According to RPBE on rescaled PBEsol geometries, the solute W on the (111) surface of Cu in Fm-3m (unreconstructed, with the A step (close-packed, with a square microfacet), on the vicinal (557) surface with terraces 12.4 Å wide, one W per 7.6 Å of step, with W in place of a top-layer Cu atom in the terrace's middle) has a magnetic moment of W of 0.3 μB.